Computed values

KNaPbCl6 (No. 163) by r2SCAN+rVV10 => electrons per atom (filled shells, K 3p) 6.0, band centre from the valence band top (filled shells, K 3p) -10.84 eV, electrons per atom (filled shells, Pb 6s) 1.3, band centre from the valence band top (filled shells, Pb 6s) -7.40 eV, electrons per atom (filled shells, Pb 6p) 1.6, electrons per atom (filled shells, Cl 3p) 5.5